HSE06 predicts that the (001) surface of RbZn2(HPO4)(PO4) in P-1 (terminated by H over O and PO, from the bulk band edges) has an ionization potential of 7.15 eV. r2SCAN+rVV10 gives the (101) surface of Ag3CuIn4Te8 in P-4 (ending in AgCu over 2 Te and Ag, from the bulk band edges) an ionization potential of 5.08 eV.